Calculated properties

crystal  symmetry  case  theory  remark  surface energy [J/m^2]
Ba4PbAt4(0 0 1)  C2/m, no. 12  10.6 Å slab  DFT (PBEsol)  -  0.1
MnIr2Ni6  P-1  (001) surface, 16.2 Å film  MACE-MPA-0 (machine-learned potential)  not the ground state  2.6
LaPdGaAl2(0 1 0)  Imm2, no. 44  8.7 Å slab  BEEF-vdW  doubtful: it includes the strain energy of another functional's geometry  1.2
In4NP3  P3m1  (11-20) surface, 10.0 Å film  r2SCAN+D3(BJ)  -  0.6
Rh8Sn(0 0 1)  I4/mmm, no. 139  7.7 Å slab  DFT (r2SCAN)  -  2.3
Zr4ZnGa  P4/mcc  (101) surface, 4.1 Å film  DFT (PBEsol)  -  1.8
L12 Ni3In(3 1 1)  -  5.6 Å slab  PET-OMat-S (machine-learned potential)  -  1.7
Sc6AgTe2  P-62m  (10-10) surface, 6.7 Å film  DFT (PBEsol)  -  1.1
Sc2In2GaN5(1 1 0)  C2/m, no. 12  12.1 Å slab  SevenNet-l3i5 (machine-learned potential)  -  1.4
IrRh4Al5(1 1 0)  P4/mmm, no. 123  8.4 Å slab  SevenNet-l3i5 (machine-learned potential)  -  1.6
HfNi2As2(11-20)  P-3m1, no. 164  7.9 Å slab  MACE-MPA-0 (machine-learned potential)  -  1.2
YRh2Ga2(1 0 0)  P4/nmm, no. 129  4.2 Å slab  DFT (r2SCAN)  -  1.4
NaGaAs(0 0 1)  C2/m, no. 12  21.3 Å slab  DFT (PBEsol)  -  0.2
ullmannite-type IrSbS(0 0 1)  -  12.1 Å slab  hybrid DFT (HSE06)  -  1.3
Ni3AuInBi(11-20)  P3m1, no. 156  4.4 Å slab  AM05  doubtful: it includes the strain energy of another functional's geometry  1.1
Sc2CoAl4Ge2(1 0 0)  I4/mmm, no. 139  4.0 Å slab  HISS  doubtful: it includes the strain energy of another functional's geometry  1.6
SrPtCuAs2  P4/nmm  (100) surface, 4.3 Å film  hybrid DFT (HSE06)  doubtful: it includes the strain energy of another functional's geometry  0.7
RhPt4(1 1 0)  I4/m, no. 87  4.4 Å slab  SOGGA  doubtful: it includes the strain energy of another functional's geometry  2.7
Cu4As(1 1 0)  I4/m, no. 87  4.1 Å slab  N12  -  1.6
RhCu5(1 0 0)  Cmmm, no. 65  3.7 Å slab  PET-MAD-S 1.6 (machine-learned potential)  -  1.9
LaCuRhGe2  I-4m2  (100) surface, 6.3 Å film  HSE03  doubtful: it includes the strain energy of another functional's geometry  1.3
Zr3CoGe2(0 0 1)  Pnma, no. 62  5.2 Å slab  PET-OMat-S (machine-learned potential)  -  1.5
LaYPt2(1 1 0)  Amm2, no. 38  10.2 Å slab  r2SCAN+SOC  -  1.0
Hf2Ti2C3N(11-20)  R-3m, no. 166  7.9 Å slab  DFT (PBEsol)  -  3.4